DFT results

- K2SiO3 in P21/c: DFT (r2SCAN) E_form -2.53 eV per atom [measured: K2SiO3 (orthorhombic): formation enthalpy = -2.7464 eV/atom (298 K)]